PBEsol predicts that K2IClF2 (I4mm) has a volume of 24.8 Å³ per atom.
PBEsol predicts that Ta5V (P4/mmm) (remark: without LO-TO splitting) has a highest-frequency Γ mode without LO–TO splitting of 208 cm-1.
MACE-MPA-0 (machine-learned potential) gives LiNbSe3 (R3c) a highest Γ-point phonon frequency of the simulation cell of 279.0 cm-1.
r2SCAN+D3(BJ) predicts that ordered Ba0.5Ca0.5AuAg (P-3m1) (remark: doubtful: it includes the strain energy of another functional's geometry) has an E_form of -0.55 eV/atom.